DFT results

Crystal & Space group & System & Method & Remark & H(ε = 1%) − H(ε = 0) in tension [meV atom⁻¹] & H(ε = 2.5%) − H(ε = 0) in tension [meV atom⁻¹] & H(ε = 5%) − H(ε = 0) in tension [meV atom⁻¹] & H(ε = 7.5%) − H(ε = 0) in tension [meV atom⁻¹] & H(ε = 10%) − H(ε = 0) in tension [meV atom⁻¹] & H(ε = 12.5%) − H(ε = 0) in tension [meV atom⁻¹] \\
\hline
WC & P-6m2 & WC-type structure, under a constant hydrostatic pressure of 4 GPa, in tension along [0001], other stresses relaxed, stress and strain counted from the hydrostatic state & r2SCAN & - & 3.1 & 18.5 & 70.6 & 151.0 & 255.4 & 379.8 \\
cubic Al1 As1 & #216 & stretched along [100] with all other stress components relaxed to a constant 4 GPa hydrostatic pressure, stress and strain in excess of their hydrostatic values & r2SCAN & - & 0.6 & 3.6 & 14.7 & 33.8 & 61.2 & 97.3 \\
GaSb & F-43m & under a constant hydrostatic tension of 2 GPa, in tension along [100], other stresses relaxed, stress and strain counted from the hydrostatic state & r2SCAN & - & 0.6 & 3.6 & 14.3 & 32.1 & 56.7 & 87.4 \\
cubic N1 Nb1 & #225 & stretched along [111] with all other stress components relaxed to a constant 4 GPa hydrostatic pressure, stress and strain in excess of their hydrostatic values & r2SCAN & in r2SCAN the structure is unstable, or nearly so, even before it's strained & 0.6 & 3.8 & 15.9 & 35.8 & 61.9 & 91.3 \\